Conduction-band electrons in HfPdSi (#62) was studied in HSE06 with spin–orbit coupling, where its thermopower at 900 K for a doping level of 1e+18 cm⁻³ equals -7 μV K⁻¹, its thermopower at 900 K for a doping level of 1e+19 cm⁻³ equals -8 μV K⁻¹, its thermopower at 900 K for a doping level of 1e+20 cm⁻³ equals -22 μV K⁻¹ and its thermopower at 900 K for a doping level of 1e+21 cm⁻³ equals -66 μV K⁻¹.

Holes in Ba2Nb2O7 (Cmc21) was studied in HSE06 with spin–orbit coupling, where its thermopower at 900 K for a doping level of 1e+18 cm⁻³ equals 784 μV K⁻¹, its thermopower at 900 K for a doping level of 1e+19 cm⁻³ equals 586 μV K⁻¹, its thermopower at 900 K for a doping level of 1e+20 cm⁻³ equals 387 μV K⁻¹ and its thermopower at 900 K for a doping level of 1e+21 cm⁻³ equals 183 μV K⁻¹.

Electrons in SnBS3 (P21/c) was studied in HSE06 with spin–orbit coupling, where its thermopower at 900 K for a doping level of 1e+18 cm⁻³ equals -648 μV K⁻¹, its thermopower at 900 K for a doping level of 1e+19 cm⁻³ equals -450 μV K⁻¹, its thermopower at 900 K for a doping level of 1e+20 cm⁻³ equals -257 μV K⁻¹ and its thermopower at 900 K for a doping level of 1e+21 cm⁻³ equals -95 μV K⁻¹.

Within r²SCAN with spin–orbit coupling, holes in Ba2S3Sr (#164) is found to have a thermopower at 900 K for a doping level of 1e+18 cm⁻³ of 782 μV K⁻¹, a thermopower at 900 K for a doping level of 1e+19 cm⁻³ of 584 μV K⁻¹, a thermopower at 900 K for a doping level of 1e+20 cm⁻³ of 388 μV K⁻¹ and a thermopower at 900 K for a doping level of 1e+21 cm⁻³ of 205 μV K⁻¹.

Conduction-band electrons in Ga2O4Sr (#14) was studied in hybrid DFT (HSE06), where its thermopower at 900 K for a doping level of 1e+18 cm⁻³ equals -512 μV K⁻¹, its thermopower at 900 K for a doping level of 1e+19 cm⁻³ equals -316 μV K⁻¹ and its thermopower at 900 K for a doping level of 1e+20 cm⁻³ equals -139 μV K⁻¹.

Holes in In2S2Se2Zn (#1) was studied in r²SCAN with spin–orbit coupling, where its thermopower at 900 K for a doping level of 1e+18 cm⁻³ equals 702 μV K⁻¹, its thermopower at 900 K for a doping level of 1e+19 cm⁻³ equals 504 μV K⁻¹, its thermopower at 900 K for a doping level of 1e+20 cm⁻³ equals 313 μV K⁻¹ and its thermopower at 900 K for a doping level of 1e+21 cm⁻³ equals 153 μV K⁻¹.

Holes in BCdLiO3 (#2) was studied in r²SCAN with spin–orbit coupling, where its thermopower at 900 K for a doping level of 1e+18 cm⁻³ equals 847 μV K⁻¹, its thermopower at 900 K for a doping level of 1e+19 cm⁻³ equals 648 μV K⁻¹, its thermopower at 900 K for a doping level of 1e+20 cm⁻³ equals 450 μV K⁻¹ and its thermopower at 900 K for a doping level of 1e+21 cm⁻³ equals 250 μV K⁻¹.

Within r²SCAN with spin–orbit coupling, conduction-band electrons in Ba4Se3Te (#47) is found to have a thermopower at 900 K for a doping level of 1e+18 cm⁻³ of -640 μV K⁻¹, a thermopower at 900 K for a doping level of 1e+19 cm⁻³ of -442 μV K⁻¹, a thermopower at 900 K for a doping level of 1e+20 cm⁻³ of -248 μV K⁻¹ and a thermopower at 900 K for a doping level of 1e+21 cm⁻³ of -89 μV K⁻¹.

Holes in Cu3KSe2 (#12) was studied in HSE06 with spin–orbit coupling, where its thermopower at 900 K for a doping level of 1e+18 cm⁻³ equals 635 μV K⁻¹, its thermopower at 900 K for a doping level of 1e+19 cm⁻³ equals 483 μV K⁻¹, its thermopower at 900 K for a doping level of 1e+20 cm⁻³ equals 287 μV K⁻¹ and its thermopower at 900 K for a doping level of 1e+21 cm⁻³ equals 117 μV K⁻¹.

Holes in Ba3SSe2 (#164) was studied in r²SCAN with spin–orbit coupling, where its thermopower at 900 K for a doping level of 1e+18 cm⁻³ equals 746 μV K⁻¹, its thermopower at 900 K for a doping level of 1e+19 cm⁻³ equals 548 μV K⁻¹, its thermopower at 900 K for a doping level of 1e+20 cm⁻³ equals 352 μV K⁻¹ and its thermopower at 900 K for a doping level of 1e+21 cm⁻³ equals 173 μV K⁻¹.

Within r²SCAN with spin–orbit coupling, electrons in orthorhombic SrSnO3 (Pnma) is found to have a thermopower at 900 K for a doping level of 1e+18 cm⁻³ of -506 μV K⁻¹, a thermopower at 900 K for a doping level of 1e+19 cm⁻³ of -310 μV K⁻¹ and a thermopower at 900 K for a doping level of 1e+20 cm⁻³ of -134 μV K⁻¹.

Within HSE06 with spin–orbit coupling, electrons in Sr3Se2S (P-3m1) is found to have a thermopower at 900 K for a doping level of 1e+18 cm⁻³ of -632 μV K⁻¹, a thermopower at 900 K for a doping level of 1e+19 cm⁻³ of -434 μV K⁻¹, a thermopower at 900 K for a doping level of 1e+20 cm⁻³ of -242 μV K⁻¹ and a thermopower at 900 K for a doping level of 1e+21 cm⁻³ of -83 μV K⁻¹.

Conduction-band electrons in Ba2O7V2 (#2) was studied in r²SCAN with spin–orbit coupling (remark: The electrons are so heavy that they may hop rather than move in bands, which the calculation assumes), where its thermopower at 900 K for a doping level of 1e+18 cm⁻³ equals -832 μV K⁻¹, its thermopower at 900 K for a doping level of 1e+19 cm⁻³ equals -633 μV K⁻¹, its thermopower at 900 K for a doping level of 1e+20 cm⁻³ equals -435 μV K⁻¹ and its thermopower at 900 K for a doping level of 1e+21 cm⁻³ equals -236 μV K⁻¹.

Within HSE06 with spin–orbit coupling, holes in AlO9V3 (#15) (remark: The holes are so heavy that they may hop rather than move in bands, which the calculation assumes) is found to have a thermopower at 900 K for a doping level of 1e+18 cm⁻³ of 820 μV K⁻¹, a thermopower at 900 K for a doping level of 1e+19 cm⁻³ of 622 μV K⁻¹, a thermopower at 900 K for a doping level of 1e+20 cm⁻³ of 423 μV K⁻¹ and a thermopower at 900 K for a doping level of 1e+21 cm⁻³ of 223 μV K⁻¹.

Within r²SCAN with spin–orbit coupling, holes in C6H12O14P2Zn (P-1) (remark: The holes are so heavy that they may hop rather than move in bands, which the calculation assumes) is found to have a thermopower at 900 K for a doping level of 1e+18 cm⁻³ of 796 μV K⁻¹, a thermopower at 900 K for a doping level of 1e+19 cm⁻³ of 598 μV K⁻¹, a thermopower at 900 K for a doping level of 1e+20 cm⁻³ of 399 μV K⁻¹ and a thermopower at 900 K for a doping level of 1e+21 cm⁻³ of 196 μV K⁻¹.

Within r²SCAN with spin–orbit coupling, holes in cubic ITl (remark: The undoped crystal's own electrons and holes change the coefficient by 10 μV/K or more up to 10¹⁸ per cm³ at 900 K, and the second set's often at heavier doping and lower temperature too. Those values hang on the gap, and on giving electrons and holes the same relaxation time. r2SCAN usually makes a gap too narrow. HSE06 gives these bands a gap of 1.26 eV) is found to have a thermopower at 900 K for a doping level of 1e+18 cm⁻³ of 691 μV K⁻¹, a thermopower at 900 K for a doping level of 1e+19 cm⁻³ of 618 μV K⁻¹, a thermopower at 900 K for a doping level of 1e+20 cm⁻³ of 421 μV K⁻¹ and a thermopower at 900 K for a doping level of 1e+21 cm⁻³ of 223 μV K⁻¹.

Electrons in NdVO4 (I41/amd) was studied in hybrid DFT (HSE06), where its thermopower at 900 K for a doping level of 1e+18 cm⁻³ equals -644 μV K⁻¹, its thermopower at 900 K for a doping level of 1e+19 cm⁻³ equals -446 μV K⁻¹, its thermopower at 900 K for a doping level of 1e+20 cm⁻³ equals -253 μV K⁻¹ and its thermopower at 900 K for a doping level of 1e+21 cm⁻³ equals -92 μV K⁻¹.

Within HSE06 with spin–orbit coupling, holes in SrNbO2N (Ima2) is found to have a thermopower at 900 K for a doping level of 1e+18 cm⁻³ of 685 μV K⁻¹, a thermopower at 900 K for a doping level of 1e+19 cm⁻³ of 489 μV K⁻¹, a thermopower at 900 K for a doping level of 1e+20 cm⁻³ of 292 μV K⁻¹ and a thermopower at 900 K for a doping level of 1e+21 cm⁻³ of 108 μV K⁻¹.

Within hybrid DFT (HSE06), electrons in Tm2Si2O7 (C2/m) is found to have a thermopower at 900 K for a doping level of 1e+18 cm⁻³ of -544 μV K⁻¹, a thermopower at 900 K for a doping level of 1e+19 cm⁻³ of -348 μV K⁻¹ and a thermopower at 900 K for a doping level of 1e+20 cm⁻³ of -164 μV K⁻¹.

Within r²SCAN with spin–orbit coupling, conduction-band electrons in CaHgSn (#186) (remark: The undoped crystal's own electrons and holes change the coefficient by 10 μV/K or more up to 10²¹ per cm³ at 300 K, up to 10²¹ at 600 K and up to 10²¹ at 900 K, and the second set's often at heavier doping and lower temperature too. Those values hang on the overlap, and on giving electrons and holes the same relaxation time. r2SCAN can close a real gap. HSE06 gives these bands no gap) is found to have a thermopower at 900 K for a doping level of 1e+18 cm⁻³ of -64 μV K⁻¹, a thermopower at 900 K for a doping level of 1e+19 cm⁻³ of -65 μV K⁻¹, a thermopower at 900 K for a doping level of 1e+20 cm⁻³ of -75 μV K⁻¹ and a thermopower at 900 K for a doping level of 1e+21 cm⁻³ of -90 μV K⁻¹.

Holes in AlScSe3 (#40) was studied in r²SCAN with spin–orbit coupling, where its thermopower at 900 K for a doping level of 1e+18 cm⁻³ equals 616 μV K⁻¹, its thermopower at 900 K for a doping level of 1e+19 cm⁻³ equals 418 μV K⁻¹, its thermopower at 900 K for a doping level of 1e+20 cm⁻³ equals 226 μV K⁻¹ and its thermopower at 900 K for a doping level of 1e+21 cm⁻³ equals 90 μV K⁻¹.

Within r²SCAN with spin–orbit coupling, conduction-band electrons in Dion–Jacobson layered perovskite CsNb3O10Sr2 is found to have a thermopower at 900 K for a doping level of 1e+18 cm⁻³ of -530 μV K⁻¹, a thermopower at 900 K for a doping level of 1e+19 cm⁻³ of -331 μV K⁻¹ and a thermopower at 900 K for a doping level of 1e+20 cm⁻³ of -138 μV K⁻¹.

Conduction-band electrons in KO8W2Y (#15) was studied in r²SCAN with spin–orbit coupling, where its thermopower at 900 K for a doping level of 1e+18 cm⁻³ equals -801 μV K⁻¹, its thermopower at 900 K for a doping level of 1e+19 cm⁻³ equals -603 μV K⁻¹, its thermopower at 900 K for a doping level of 1e+20 cm⁻³ equals -404 μV K⁻¹ and its thermopower at 900 K for a doping level of 1e+21 cm⁻³ equals -204 μV K⁻¹.

Holes in GaLaOSe2 (#29) was studied in HSE06 with spin–orbit coupling, where its thermopower at 900 K for a doping level of 1e+18 cm⁻³ equals 626 μV K⁻¹, its thermopower at 900 K for a doping level of 1e+19 cm⁻³ equals 429 μV K⁻¹, its thermopower at 900 K for a doping level of 1e+20 cm⁻³ equals 245 μV K⁻¹ and its thermopower at 900 K for a doping level of 1e+21 cm⁻³ equals 117 μV K⁻¹.

Holes in Cu2Al2Te3S (C2) was studied in r²SCAN with spin–orbit coupling, where its thermopower at 900 K for a doping level of 1e+18 cm⁻³ equals 665 μV K⁻¹, its thermopower at 900 K for a doping level of 1e+19 cm⁻³ equals 468 μV K⁻¹, its thermopower at 900 K for a doping level of 1e+20 cm⁻³ equals 285 μV K⁻¹ and its thermopower at 900 K for a doping level of 1e+21 cm⁻³ equals 148 μV K⁻¹.

Conduction-band electrons in N2O6Sr (#205) was studied in r²SCAN with spin–orbit coupling (remark: The electrons are so heavy that they may hop rather than move in bands, which the calculation assumes), where its thermopower at 900 K for a doping level of 1e+18 cm⁻³ equals -877 μV K⁻¹, its thermopower at 900 K for a doping level of 1e+19 cm⁻³ equals -678 μV K⁻¹, its thermopower at 900 K for a doping level of 1e+20 cm⁻³ equals -480 μV K⁻¹ and its thermopower at 900 K for a doping level of 1e+21 cm⁻³ equals -280 μV K⁻¹.

Holes in C3GaNSi3 (#6) was studied in r²SCAN with spin–orbit coupling, where its thermopower at 900 K for a doping level of 1e+18 cm⁻³ equals 698 μV K⁻¹, its thermopower at 900 K for a doping level of 1e+19 cm⁻³ equals 501 μV K⁻¹, its thermopower at 900 K for a doping level of 1e+20 cm⁻³ equals 310 μV K⁻¹ and its thermopower at 900 K for a doping level of 1e+21 cm⁻³ equals 155 μV K⁻¹.

Holes in AuITe2 (#51) was studied in HSE06 with spin–orbit coupling, where its thermopower at 900 K for a doping level of 1e+18 cm⁻³ equals 18 μV K⁻¹, its thermopower at 900 K for a doping level of 1e+19 cm⁻³ equals 20 μV K⁻¹, its thermopower at 900 K for a doping level of 1e+20 cm⁻³ equals 38 μV K⁻¹ and its thermopower at 900 K for a doping level of 1e+21 cm⁻³ equals 49 μV K⁻¹.

Holes in BiO3Y3 (#12) was studied in HSE06 with spin–orbit coupling, where its thermopower at 900 K for a doping level of 1e+18 cm⁻³ equals 404 μV K⁻¹, its thermopower at 900 K for a doping level of 1e+19 cm⁻³ equals 409 μV K⁻¹, its thermopower at 900 K for a doping level of 1e+20 cm⁻³ equals 248 μV K⁻¹ and its thermopower at 900 K for a doping level of 1e+21 cm⁻³ equals 70 μV K⁻¹.

Holes in CdMgSSe (#160) was studied in HSE06 with spin–orbit coupling, where its thermopower at 900 K for a doping level of 1e+18 cm⁻³ equals 645 μV K⁻¹, its thermopower at 900 K for a doping level of 1e+19 cm⁻³ equals 448 μV K⁻¹, its thermopower at 900 K for a doping level of 1e+20 cm⁻³ equals 258 μV K⁻¹ and its thermopower at 900 K for a doping level of 1e+21 cm⁻³ equals 115 μV K⁻¹.

Holes in GaGePSr2 (#11) was studied in HSE06 with spin–orbit coupling, where its thermopower at 900 K for a doping level of 1e+18 cm⁻³ equals 106 μV K⁻¹, its thermopower at 900 K for a doping level of 1e+19 cm⁻³ equals 195 μV K⁻¹, its thermopower at 900 K for a doping level of 1e+20 cm⁻³ equals 152 μV K⁻¹ and its thermopower at 900 K for a doping level of 1e+21 cm⁻³ equals 32 μV K⁻¹.

Conduction-band electrons in Ga7Pd3 (#229) was studied in HSE06 with spin–orbit coupling, where its thermopower at 900 K for a doping level of 1e+18 cm⁻³ equals 4 μV K⁻¹, its thermopower at 900 K for a doping level of 1e+19 cm⁻³ equals 4 μV K⁻¹, its thermopower at 900 K for a doping level of 1e+20 cm⁻³ equals 4 μV K⁻¹ and its thermopower at 900 K for a doping level of 1e+21 cm⁻³ equals 6 μV K⁻¹.